Relaxed structures from a DFT study of Re on In's site in free-standing monolayer InSe

They can include metastable forms and reference structures, such as a clean host or a free molecule. Learned potentials proposed many of the starting structures, and made any amorphous part.

A slab (In71ReSe72, charge +2, net moment 2 μB), relaxed in r2SCAN+rVV10:
144
Lattice="24.0428 0 0 -12.0214 20.8217 0 0 0 21" pbc="T T F"
Se 4.05 2.339 7.776
Se 19.998 2.339 7.775
Se -2.001 5.822 7.815
Se 2.007 5.821 7.814
Se 12.024 16.15 7.775
Se -7.98 16.178 7.814
Se 7.985 16.178 7.812
Se -5.976 19.648 7.813
Se 5.982 19.648 7.813
Se 8.03 2.313 7.87
Se 12.024 2.313 7.87
Se 16.018 2.313 7.87
Se 6.019 5.798 7.87
Se 10.022 5.786 7.873
Se 14.026 5.786 7.873
Se 18.03 5.798 7.87
Se -4.005 9.263 7.873
Se 0.003 9.266 7.871
Se 4.01 9.263 7.874
Se 8.015 9.257 7.87
Se 12.024 9.253 7.873
Se 16.033 9.256 7.871
Se -6.002 12.722 7.874
Se -1.998 12.727 7.871
Se 2.003 12.727 7.871
Se 6.007 12.722 7.873
Se 10.012 12.715 7.869
Se 14.036 12.715 7.869
Se -3.995 16.19 7.87
Se 0.003 16.192 7.871
Se 4 16.19 7.869
Se -1.994 19.663 7.874
Se 2 19.663 7.873
Se 0.003 2.218 8.015
Se -10.099 19.716 8.016
Se 10.107 19.716 8.015
In 4.069 0.027 9.021
In 19.981 0.027 9.019
In 2.057 3.509 9.022
In 21.991 3.509 9.021
In 10.013 17.29 9.019
In 14.035 17.291 9.021
In 8.03 -0.001 9.136
In 16.018 -0.001 9.136
In 6.037 3.485 9.122
In 18.012 3.485 9.122
In -4.009 6.955 9.137
In 0.003 6.954 9.121
In 4.014 6.955 9.137
In -8.003 13.872 9.136
In 8.008 13.873 9.135
In 12.024 13.856 9.122
In -5.997 17.347 9.12
In 1.997 17.349 9.15
In 6.002 17.346 9.12
In 12.025 0.007 9.153
In 10.034 3.478 9.151
In 14.015 3.479 9.151
In 12.024 6.942 9.154
In 16.019 6.95 9.151
In 8.029 6.95 9.15
In -6.012 10.41 9.154
In -2.002 10.421 9.151
In 2.008 10.421 9.151
In 6.018 10.41 9.153
In 10.02 10.398 9.15
In 14.028 10.398 9.151
In -3.997 13.876 9.151
In 0.003 13.882 9.153
In 4.002 13.877 9.15
In -1.992 17.349 9.15
In 0.004 0.003 9.469
In 4.199 0.131 11.791
In 19.85 0.132 11.789
In 2.211 3.568 11.792
In 21.836 3.569 11.791
In 10.039 17.124 11.789
In 14.009 17.126 11.791
In 8.033 0 11.929
In 12.025 0.007 11.941
In 16.016 0 11.929
In 6.065 3.502 11.917
In 10.037 3.479 11.937
In 14.011 3.48 11.937
In 17.984 3.501 11.917
In 0.003 6.939 11.908
In 12.024 6.942 11.942
In -4.011 6.957 11.93
In 4.017 6.956 11.93
In 8.032 6.953 11.937
In 16.016 6.952 11.938
In -6.012 10.41 11.941
In -1.999 10.418 11.936
In 2.005 10.418 11.936
In 6.018 10.41 11.941
In 10.019 10.394 11.937
In 14.029 10.394 11.937
In 12.024 13.823 11.917
In -8.002 13.869 11.93
In -3.999 13.881 11.936
In 0.003 13.882 11.94
In 4.004 13.881 11.936
In 8.008 13.87 11.929
In -1.997 17.349 11.936
In 2.002 17.349 11.935
In -6.01 17.354 11.908
In 6.015 17.353 11.907
Re 0.005 0.004 12.223
Se 0.002 2.22 12.922
Se -10.098 19.716 12.918
Se 10.106 19.716 12.914
Se 4.025 2.323 13.211
Se 8.02 2.311 13.206
Se 12.024 2.313 13.225
Se 16.028 2.311 13.206
Se 20.024 2.323 13.212
Se -1.987 5.752 13.206
Se 1.993 5.752 13.206
Se 6.012 5.791 13.207
Se 10.02 5.785 13.221
Se 14.028 5.785 13.221
Se 18.036 5.79 13.206
Se 0.003 9.232 13.202
Se -4 9.251 13.217
Se 4.005 9.251 13.216
Se 8.016 9.257 13.225
Se 12.024 9.256 13.221
Se 16.033 9.256 13.225
Se -6.009 12.732 13.216
Se -2.001 12.725 13.22
Se 2.007 12.726 13.22
Se 6.015 12.733 13.215
Se 10.016 12.725 13.206
Se 14.033 12.725 13.207
Se -8.033 16.224 13.205
Se -4.024 16.207 13.202
Se 0.003 16.197 13.22
Se 4.029 16.207 13.202
Se 8.038 16.224 13.205
Se 12.023 16.18 13.211
Se -6.042 19.671 13.206
Se -2.007 19.665 13.215
Se 2.013 19.664 13.216
Se 6.049 19.671 13.204

A slab (In71ReSe72, charge +2), relaxed in r2SCAN+rVV10:
144
Lattice="24.0428 0 0 -12.0214 20.8217 0 0 0 21" pbc="T T F"
Se 4.047 2.339 7.804
Se 19.983 2.315 7.758
Se -2.002 5.844 7.775
Se 2.012 5.818 7.839
Se 11.995 16.149 7.762
Se -7.962 16.166 7.777
Se 7.995 16.191 7.827
Se -5.975 19.654 7.836
Se 5.996 19.65 7.823
Se 8.027 2.316 7.88
Se 12.021 2.313 7.869
Se 16.01 2.309 7.856
Se 6.018 5.795 7.881
Se 10.021 5.786 7.874
Se 14.024 5.785 7.864
Se 18.029 5.795 7.855
Se -4.004 9.269 7.855
Se 0.008 9.27 7.865
Se 4.014 9.263 7.876
Se 8.013 9.255 7.87
Se 12.022 9.253 7.865
Se 16.031 9.256 7.856
Se -5.997 12.72 7.855
Se -1.993 12.73 7.861
Se 2.008 12.729 7.869
Se 6.01 12.727 7.874
Se 10.005 12.712 7.858
Se 14.032 12.717 7.856
Se -3.989 16.193 7.864
Se 0.006 16.196 7.869
Se 4.004 16.193 7.867
Se -1.992 19.666 7.875
Se 2.005 19.663 7.872
Se -0.009 2.214 8.028
Se -10.109 19.71 8.031
Se 10.114 19.723 7.961
In 4.05 0.014 9.022
In 20.009 0.012 9.04
In 2.033 3.498 9.026
In 21.961 3.529 8.972
In 10.014 17.329 9.041
In 14.036 17.258 8.97
In 8.042 0.003 9.147
In 16.029 -0.002 9.133
In 6.041 3.488 9.141
In 14.017 3.478 9.143
In 18.009 3.477 9.104
In 12.027 6.944 9.148
In 16.02 6.949 9.137
In -4.011 6.959 9.115
In -0.01 6.96 9.113
In 4.023 6.963 9.148
In -2.004 10.424 9.139
In 2.01 10.425 9.149
In 10.02 10.4 9.145
In 14.028 10.399 9.138
In 18.03 10.409 9.137
In -8 13.868 9.116
In -3.995 13.874 9.139
In 0.006 13.884 9.148
In 8.013 13.883 9.136
In 12.015 13.857 9.107
In -5.998 17.334 9.112
In 2.004 17.35 9.15
In 6.003 17.349 9.128
In -1.987 17.35 9.149
In 12.033 0.006 9.153
In 10.038 3.481 9.154
In 8.033 6.953 9.154
In 6.021 10.418 9.154
In 4.005 13.882 9.15
In 11.988 20.806 9.492
In 21.766 3.602 11.738
In 14.002 17.035 11.736
In 19.972 0.032 11.817
In 4.266 0.168 11.8
In 2.266 3.602 11.804
In 10.014 17.28 11.819
In 8.061 0.002 11.939
In 12.043 0.006 11.941
In 16.041 -0.001 11.925
In 6.088 3.516 11.938
In 10.049 3.484 11.941
In 14.019 3.479 11.931
In 17.986 3.478 11.897
In -0.009 6.941 11.9
In 12.031 6.946 11.937
In 16.021 6.949 11.924
In -4.016 6.963 11.909
In 4.031 6.978 11.94
In 8.041 6.962 11.941
In -2.002 10.419 11.925
In 2.006 10.422 11.935
In 6.026 10.426 11.942
In 10.021 10.401 11.932
In 14.029 10.399 11.925
In 18.029 10.408 11.924
In 12.005 13.835 11.9
In -7.998 13.859 11.911
In -3.998 13.878 11.925
In 0.005 13.884 11.935
In 4.007 13.886 11.936
In 8.019 13.892 11.927
In -6.013 17.344 11.9
In -1.992 17.348 11.934
In 2.008 17.35 11.936
In 6.012 17.354 11.916
Re 0.05 0.029 12.209
Se -10.093 19.664 12.732
Se -0.044 2.246 12.765
Se 10.169 19.757 13.096
Se 4.042 2.334 13.242
Se 8.036 2.313 13.219
Se 12.034 2.314 13.224
Se 16.031 2.311 13.201
Se 20.026 2.295 13.175
Se -2 5.756 13.191
Se 1.996 5.775 13.208
Se 6.021 5.804 13.22
Se 10.028 5.79 13.222
Se 14.034 5.786 13.213
Se 18.042 5.778 13.182
Se -0.001 9.234 13.193
Se -4.004 9.253 13.202
Se 4.011 9.269 13.222
Se 8.02 9.264 13.226
Se 12.027 9.261 13.213
Se 16.033 9.256 13.21
Se -6.009 12.727 13.202
Se -2.002 12.725 13.211
Se 2.007 12.727 13.218
Se 6.024 12.746 13.214
Se 10.016 12.727 13.204
Se 14.025 12.735 13.184
Se -8.035 16.21 13.191
Se -4.025 16.204 13.193
Se 0.004 16.196 13.217
Se 4.026 16.206 13.209
Se 8.046 16.239 13.202
Se 12 16.194 13.179
Se -6.018 19.663 13.208
Se -1.987 19.661 13.221
Se 2.029 19.666 13.212
Se 6.063 19.672 13.201

A slab (In71ReSe72, net moment 4 μB), relaxed in r2SCAN+rVV10:
144
Lattice="24.0428 0 0 -12.0214 20.8217 0 0 0 21" pbc="T T F"
Se 4.016 2.324 7.804
Se 8.015 2.313 7.834
Se 12.023 2.315 7.821
Se 16.03 2.313 7.834
Se 20.028 2.324 7.805
Se -1.996 5.784 7.825
Se 2.001 5.784 7.825
Se 6.01 5.786 7.836
Se 10.018 5.785 7.824
Se 14.027 5.785 7.823
Se 18.036 5.786 7.835
Se 0.003 9.247 7.841
Se -4.002 9.252 7.829
Se 4.007 9.252 7.831
Se 8.015 9.255 7.823
Se 12.023 9.256 7.822
Se 16.031 9.255 7.822
Se -6.005 12.722 7.823
Se -1.999 12.722 7.827
Se 2.006 12.722 7.828
Se 6.011 12.724 7.826
Se 10.017 12.726 7.831
Se 14.028 12.727 7.829
Se -8.002 16.193 7.806
Se -4.006 16.195 7.833
Se 0.003 16.193 7.825
Se 4.012 16.196 7.835
Se 8.008 16.196 7.81
Se 12.02 16.183 7.79
Se -6.001 19.658 7.805
Se -1.999 19.664 7.824
Se 2.006 19.665 7.824
Se 6.009 19.659 7.811
Se 0 2.218 8.017
Se -10.09 19.709 8.002
Se 10.095 19.712 8.003
In 4.04 0.017 9.088
In 12.025 0.002 9.097
In 20.01 0.019 9.095
In 2.03 3.479 9.109
In 6.008 3.469 9.106
In 10.022 3.472 9.1
In 14.023 3.473 9.1
In 18.036 3.47 9.106
In 22.013 3.48 9.11
In -3.999 6.94 9.108
In 0.002 6.932 9.118
In 4.002 6.94 9.109
In 8.017 6.943 9.102
In 12.023 6.942 9.098
In 16.028 6.944 9.101
In -6.008 10.409 9.099
In -2.001 10.411 9.107
In 2.006 10.411 9.108
In 6.013 10.41 9.102
In 10.019 10.41 9.099
In 14.027 10.41 9.098
In -8.006 13.885 9.097
In -4.003 13.878 9.102
In 0.003 13.881 9.102
In 4.009 13.879 9.104
In 8.012 13.888 9.101
In 12.023 13.889 9.098
In 10.022 17.321 9.091
In 14.025 17.315 9.085
In -6.014 17.356 9.102
In -1.998 17.352 9.101
In 2.004 17.352 9.102
In 6.019 17.356 9.106
In -4.006 20.816 9.1
In 4.012 20.816 9.101
In 12.025 20.809 9.504
In 12.025 0.004 11.882
In 4.106 0.058 11.859
In 19.948 0.061 11.868
In 2.076 3.497 11.883
In 6.019 3.478 11.895
In 10.024 3.474 11.884
In 14.02 3.475 11.884
In 18.022 3.48 11.895
In 21.96 3.503 11.883
In 0.002 6.931 11.906
In 4.005 6.948 11.897
In 8.02 6.946 11.886
In 12.023 6.943 11.883
In 16.024 6.947 11.885
In -4.003 6.95 11.896
In -6.01 10.41 11.884
In -2.001 10.413 11.892
In 2.006 10.413 11.892
In 6.014 10.411 11.886
In 10.019 10.409 11.883
In 14.026 10.409 11.882
In -8.001 13.878 11.885
In -4.002 13.878 11.886
In 0.003 13.881 11.888
In 4.007 13.88 11.888
In 8.007 13.883 11.889
In 12.023 13.88 11.888
In 10.027 17.273 11.864
In 14.022 17.258 11.857
In -6.013 17.356 11.891
In -1.997 17.351 11.885
In 2.003 17.352 11.887
In 6.018 17.356 11.895
In -3.992 20.815 11.888
In 3.999 20.817 11.889
Re -12.016 20.815 12.221
Se -0.004 2.323 13.027
Se -9.989 19.662 12.976
Se 9.996 19.67 12.996
Se 4.031 2.321 13.205
Se 8.024 2.312 13.158
Se 12.022 2.315 13.162
Se 16.019 2.314 13.159
Se 20.009 2.327 13.21
Se -2.011 5.802 13.193
Se 2.012 5.798 13.193
Se 6.018 5.793 13.164
Se 10.022 5.786 13.162
Se 14.024 5.787 13.161
Se 18.027 5.795 13.163
Se -4.009 9.263 13.168
Se 0.002 9.255 13.166
Se 4.012 9.262 13.169
Se 8.018 9.257 13.164
Se 12.023 9.256 13.16
Se 16.029 9.258 13.162
Se -6.004 12.719 13.163
Se -1.999 12.726 13.166
Se 2.005 12.726 13.167
Se 6.009 12.721 13.165
Se 10.017 12.723 13.156
Se 14.031 12.723 13.154
Se -7.998 16.18 13.179
Se -4.004 16.195 13.155
Se 0.003 16.194 13.164
Se 4.008 16.195 13.159
Se 8.005 16.184 13.183
Se 12.023 16.182 13.196
Se -5.981 19.66 13.185
Se -1.99 19.664 13.163
Se 1.997 19.664 13.164
Se 5.987 19.662 13.187

A slab (In71ReSe72, net moment 2 μB), relaxed in r2SCAN+rVV10:
144
Lattice="24.0428 0 0 -12.0214 20.8217 0 0 0 21" pbc="T T F"
Se 4.025 2.332 7.801
Se 8.021 2.319 7.842
Se 12.022 2.321 7.832
Se 16.023 2.32 7.839
Se 20.02 2.332 7.798
Se -1.995 5.766 7.844
Se 1.998 5.764 7.848
Se 10.02 5.797 7.847
Se 14.026 5.797 7.846
Se -7.999 16.197 7.824
Se -4.001 16.186 7.85
Se 0.001 16.183 7.843
Se 4.004 16.186 7.847
Se 8.004 16.198 7.824
Se 12.023 16.2 7.827
Se -5.983 19.652 7.797
Se -1.995 19.66 7.831
Se 1.998 19.66 7.83
Se 5.988 19.653 7.795
Se 6.013 5.794 7.854
Se 18.033 5.796 7.852
Se -4.003 9.242 7.864
Se 0.002 9.233 7.865
Se 4.007 9.241 7.865
Se 8.018 9.264 7.855
Se 12.023 9.27 7.856
Se 16.028 9.265 7.854
Se -6.008 12.721 7.858
Se -2 12.71 7.852
Se 2.003 12.71 7.851
Se 6.012 12.721 7.857
Se 10.02 12.738 7.862
Se 14.027 12.739 7.863
Se 0.001 2.163 8.043
Se -10.105 19.736 8.013
Se 10.111 19.738 8.01
In 4.049 0.015 9.06
In 12.023 0.006 9.105
In 19.999 0.016 9.058
In 2.018 3.446 9.12
In 22.026 3.448 9.117
In 6.01 3.472 9.112
In 10.024 3.479 9.114
In 14.022 3.479 9.113
In 18.034 3.472 9.109
In -3.991 6.922 9.133
In 0.001 6.913 9.137
In 3.994 6.922 9.134
In 8.017 6.95 9.127
In 16.029 6.95 9.126
In 12.023 6.952 9.124
In -6.006 10.407 9.134
In -1.998 10.399 9.134
In 2.002 10.4 9.134
In 6.009 10.407 9.133
In 10.018 10.423 9.132
In 14.028 10.423 9.133
In -8.006 13.897 9.126
In -3.999 13.873 9.126
In 0.002 13.872 9.125
In 4.002 13.874 9.124
In 8.01 13.897 9.125
In 12.023 13.905 9.129
In -10.005 17.355 9.086
In -6.005 17.36 9.11
In -1.996 17.35 9.116
In 2 17.35 9.114
In 6.008 17.36 9.107
In 10.009 17.358 9.087
In -4.001 20.819 9.101
In 4.004 20.819 9.098
In 12.023 20.788 9.627
In 4.161 0.067 11.828
In 19.891 0.066 11.826
In 8.046 0 11.889
In 12.024 0.009 11.889
In 16.002 0.001 11.886
In 2.021 3.422 11.895
In 22.024 3.425 11.892
In 6.021 3.482 11.9
In 10.027 3.483 11.898
In 14.019 3.483 11.896
In 18.024 3.483 11.896
In -3.986 6.913 11.921
In 0.001 6.902 11.924
In 3.989 6.912 11.923
In 8.018 6.953 11.911
In 12.023 6.956 11.91
In 16.028 6.953 11.91
In -6.004 10.407 11.919
In -1.997 10.396 11.919
In 2.001 10.396 11.918
In 6.008 10.407 11.919
In 10.018 10.426 11.917
In 14.028 10.427 11.917
In -8.005 13.902 11.914
In -3.997 13.874 11.91
In 0.002 13.871 11.91
In 4.002 13.875 11.908
In 8.01 13.903 11.913
In 12.022 13.908 11.918
In 10.025 17.325 11.86
In 14.021 17.316 11.858
In -6.002 17.366 11.899
In -1.996 17.35 11.901
In 2 17.351 11.899
In 6.005 17.367 11.896
Re 12.032 20.594 12.295
Se -0.002 2.083 13.046
Se -9.914 19.729 13.074
Se 9.928 19.738 13.071
Se 4.037 2.312 13.198
Se 8.027 2.315 13.164
Se 12.023 2.318 13.173
Se 16.019 2.315 13.162
Se 20.008 2.313 13.193
Se -1.992 5.734 13.205
Se 1.994 5.732 13.205
Se 6.02 5.787 13.186
Se 10.022 5.792 13.182
Se 14.024 5.792 13.182
Se 18.026 5.787 13.184
Se -4.002 9.237 13.189
Se 0.002 9.227 13.19
Se 4.005 9.237 13.189
Se 8.019 9.263 13.194
Se 12.023 9.269 13.19
Se 16.027 9.263 13.193
Se -6.008 12.729 13.186
Se -1.999 12.714 13.19
Se 2.004 12.714 13.189
Se 6.012 12.73 13.185
Se 10.017 12.747 13.186
Se 14.028 12.748 13.186
Se -8.013 16.226 13.189
Se -4.004 16.195 13.171
Se 0.002 16.188 13.179
Se 4.008 16.195 13.17
Se 8.017 16.227 13.186
Se 12.022 16.232 13.201
Se -5.957 19.667 13.192
Se -1.984 19.665 13.174
Se 1.99 19.665 13.173
Se 5.963 19.668 13.188

A slab (In71ReSe72), relaxed in r2SCAN+rVV10:
144
Lattice="24.0428 0 0 -12.0214 20.8217 0 0 0 21" pbc="T T F"
Se 4.024 2.323 7.807
Se 20.021 2.324 7.8
Se -2 5.797 7.816
Se 2.003 5.797 7.815
Se -8.001 16.192 7.815
Se 8.003 16.192 7.811
Se 12.022 16.177 7.797
Se -5.999 19.657 7.814
Se 6.003 19.657 7.813
Se 8.021 2.312 7.858
Se 12.022 2.313 7.863
Se 16.024 2.312 7.856
Se 6.013 5.79 7.856
Se 10.019 5.784 7.867
Se 14.025 5.784 7.865
Se 18.032 5.79 7.854
Se -4.006 9.256 7.863
Se 0.001 9.259 7.86
Se 4.009 9.256 7.865
Se 8.014 9.254 7.862
Se 12.022 9.253 7.864
Se 16.03 9.255 7.86
Se -6.008 12.724 7.863
Se -2.001 12.726 7.864
Se 2.003 12.725 7.864
Se 6.011 12.724 7.864
Se 10.014 12.72 7.854
Se 14.031 12.72 7.852
Se -4.002 16.193 7.86
Se 0.002 16.194 7.864
Se 4.004 16.193 7.86
Se -2 19.666 7.866
Se 2.004 19.665 7.865
Se 0.001 2.203 7.953
Se -10.113 19.722 7.957
Se 10.117 19.722 7.958
In 4.012 0 9.069
In 12.024 0.002 9.142
In 20.034 0.003 9.066
In -2.005 3.471 9.066
In 2.005 3.472 9.068
In 6.006 3.468 9.117
In 10.019 3.469 9.139
In 14.025 3.469 9.138
In 18.039 3.468 9.113
In -3.996 6.933 9.123
In 0.002 6.933 9.112
In 3.997 6.933 9.125
In 8.014 6.942 9.138
In 12.022 6.941 9.142
In 16.031 6.942 9.136
In -6.011 10.411 9.139
In -2.002 10.412 9.138
In 2.005 10.412 9.138
In 6.013 10.411 9.14
In 10.017 10.411 9.136
In 14.027 10.412 9.135
In -8.015 13.894 9.122
In -4.005 13.881 9.137
In 0.001 13.882 9.142
In 4.008 13.881 9.138
In 8.017 13.896 9.122
In 12.022 13.888 9.11
In 10.019 17.349 9.065
In 14.024 17.348 9.065
In -6.016 17.357 9.111
In -2.001 17.351 9.138
In 2.004 17.352 9.138
In 6.02 17.356 9.11
In -4.018 20.817 9.126
In 4.022 20.816 9.124
In 0.004 0.005 9.536
In 4.027 0.024 11.845
In 20.017 0.028 11.842
In 2.03 3.472 11.845
In 22.009 3.473 11.843
In 10.03 17.323 11.841
In 14.011 17.325 11.841
In 12.024 0.002 11.926
In 6.009 3.47 11.902
In 10.019 3.469 11.924
In 14.026 3.469 11.923
In 18.036 3.47 11.899
In -3.995 6.928 11.912
In 0.002 6.925 11.9
In 3.996 6.927 11.913
In 8.013 6.942 11.923
In 12.023 6.941 11.927
In 16.031 6.942 11.921
In -6.011 10.411 11.924
In -2.002 10.409 11.922
In 2.004 10.409 11.922
In 6.013 10.411 11.925
In 10.017 10.412 11.921
In 14.027 10.413 11.919
In -8.019 13.899 11.91
In -4.008 13.883 11.921
In 0.001 13.882 11.927
In 4.01 13.883 11.922
In 8.021 13.9 11.911
In 12.022 13.885 11.895
In -6.023 17.361 11.9
In -2.004 17.352 11.922
In 2.007 17.353 11.922
In 6.026 17.36 11.899
In -4.023 20.819 11.914
In 4.027 20.818 11.913
Re 0.002 0.005 12.221
Se -0.003 2.207 13.105
Se -10.112 19.72 13.1
Se 10.113 19.722 13.093
Se 3.998 2.31 13.167
Se 8.007 2.312 13.187
Se 12.023 2.315 13.203
Se 16.039 2.312 13.185
Se 20.043 2.311 13.169
Se -1.99 5.753 13.184
Se 1.991 5.753 13.186
Se 6.005 5.779 13.187
Se 10.016 5.783 13.199
Se 14.029 5.783 13.198
Se 18.039 5.779 13.185
Se -4.005 9.243 13.191
Se 0.001 9.237 13.186
Se 4.006 9.243 13.191
Se 8.016 9.255 13.201
Se 12.023 9.259 13.197
Se 16.029 9.255 13.199
Se -6.019 12.733 13.19
Se -2.005 12.723 13.199
Se 2.007 12.724 13.2
Se 6.022 12.733 13.191
Se 10.022 12.734 13.182
Se 14.023 12.734 13.182
Se -8.035 16.223 13.183
Se -4.021 16.204 13.185
Se 0.002 16.198 13.201
Se 4.024 16.204 13.185
Se 8.035 16.222 13.186
Se 12.021 16.203 13.166
Se -6.042 19.669 13.188
Se -2.013 19.669 13.192
Se 2.017 19.669 13.193
Se 6.046 19.669 13.186

A slab (In71ReSe72, charge +1, net moment 3 μB), relaxed in r2SCAN+rVV10:
144
Lattice="24.0428 0 0 -12.0214 20.8217 0 0 0 21" pbc="T T F"
Se 4.044 2.335 7.777
Se 12.026 2.314 7.849
Se 20.012 2.323 7.803
Se -2.002 5.787 7.836
Se 2.002 5.798 7.82
Se -8.007 16.193 7.833
Se 7.984 16.182 7.819
Se 12.017 16.174 7.807
Se 5.98 19.645 7.814
Se -5.994 19.653 7.813
Se 8.029 2.314 7.852
Se 16.023 2.312 7.859
Se 6.018 5.798 7.854
Se 10.026 5.79 7.854
Se 14.03 5.788 7.861
Se 18.033 5.788 7.872
Se -4.011 9.249 7.875
Se -0.006 9.247 7.868
Se 4.003 9.255 7.858
Se 8.017 9.261 7.853
Se 12.026 9.26 7.863
Se 16.029 9.257 7.869
Se -6.016 12.722 7.875
Se -2.01 12.718 7.863
Se 1.992 12.717 7.858
Se 6 12.718 7.855
Se 10.014 12.725 7.863
Se 14.028 12.727 7.873
Se -4.012 16.189 7.865
Se -0.01 16.185 7.857
Se 3.992 16.185 7.859
Se -2.003 19.659 7.853
Se 1.991 19.657 7.85
Se 10.095 19.712 8.015
Se 0.006 2.2 8.059
Se -10.109 19.727 8.054
In 4.06 0.037 9.062
In 12.017 0.003 9.127
In 19.984 0.008 9.055
In 2.062 3.491 9.069
In 6.028 3.48 9.11
In 10.032 3.478 9.127
In 14.019 3.475 9.133
In 18.024 3.469 9.127
In 21.999 3.482 9.088
In -4.001 6.936 9.143
In 0.002 6.932 9.126
In 4.006 6.943 9.125
In 12.026 6.945 9.137
In 16.025 6.945 9.144
In 8.027 6.951 9.13
In -2.007 10.41 9.145
In 2 10.408 9.138
In 6.011 10.406 9.133
In 10.018 10.408 9.136
In 14.027 10.409 9.146
In -8.013 13.888 9.142
In -4.007 13.876 9.143
In -0.008 13.875 9.138
In 3.995 13.87 9.134
In 8.001 13.875 9.124
In 12.017 13.878 9.13
In -2.005 17.349 9.135
In 1.988 17.346 9.132
In 5.996 17.344 9.119
In 10 17.308 9.061
In 14.02 17.312 9.085
In -6.013 17.356 9.123
In -4.003 20.819 9.12
In 3.991 20.814 9.119
In 18.029 10.408 9.151
In 12.004 20.809 9.538
In 4.177 0.12 11.83
In 19.861 0.068 11.824
In 2.186 3.533 11.838
In 9.998 17.193 11.832
In 8.033 0 11.91
In 12.014 0.005 11.913
In 6.064 3.501 11.902
In 10.04 3.481 11.912
In 14.018 3.478 11.918
In 18.009 3.478 11.919
In 21.926 3.477 11.86
In -3.995 6.927 11.934
In 0.006 6.918 11.913
In 4.013 6.948 11.915
In 12.028 6.947 11.924
In 16.026 6.947 11.93
In 8.034 6.957 11.914
In -2.005 10.406 11.929
In 1.997 10.404 11.923
In 6.011 10.404 11.919
In 10.02 10.408 11.922
In 14.028 10.41 11.931
In 18.03 10.409 11.938
In -8.016 13.899 11.934
In -4.008 13.879 11.928
In -0.009 13.873 11.925
In 3.992 13.868 11.918
In 7.993 13.863 11.914
In 12.018 13.866 11.922
In -2.009 17.348 11.92
In 1.985 17.344 11.917
In 5.993 17.345 11.907
In 13.988 17.254 11.856
In -6.019 17.366 11.91
In 3.97 20.815 11.908
Re 11.859 20.708 12.267
Se 0.078 2.172 12.877
Se -10.067 19.804 12.879
Se 9.893 19.619 13.076
Se 4.067 2.341 13.223
Se 8.036 2.316 13.182
Se 12.026 2.313 13.198
Se 16.021 2.305 13.188
Se 20.015 2.293 13.218
Se -1.98 5.731 13.209
Se 2.01 5.767 13.206
Se 6.024 5.799 13.185
Se 10.024 5.788 13.196
Se 14.027 5.784 13.203
Se 18.035 5.779 13.201
Se -4.003 9.239 13.207
Se -0.003 9.226 13.193
Se 4.005 9.25 13.198
Se 8.016 9.261 13.202
Se 12.022 9.26 13.204
Se 16.028 9.255 13.215
Se -6.019 12.734 13.206
Se -2.01 12.718 13.207
Se 1.993 12.714 13.202
Se 5.999 12.717 13.197
Se 10.008 12.73 13.192
Se 14.023 12.735 13.202
Se -8.04 16.242 13.208
Se -4.027 16.202 13.19
Se -0.012 16.188 13.2
Se 3.998 16.189 13.186
Se 7.995 16.185 13.2
Se 12.001 16.2 13.217
Se -6.005 19.674 13.206
Se -2.004 19.663 13.195
Se 1.986 19.659 13.195
Se 5.975 19.656 13.2
